wurtzite aluminum nitride (P6_3mc, #186), oxygen–zirconium defect pair (O_N–Zr_Al), charge +1, spin 1/2, about Cs symmetry, nucleus: Al with 4 N at 1.86 to 1.93 Å, 2.95 Å from the atom with the most spin, mean of 2 alike by hybrid DFT (HSE06) (remark: the isotropic part lacks core polarization) => principal ²⁷Al hyperfine coupling of smallest magnitude 5.22 MHz, ²⁷Al principal hyperfine constant Aii (middle in magnitude) 6.12 MHz, aluminum-27 A-tensor principal value with the largest magnitude 7.02 MHz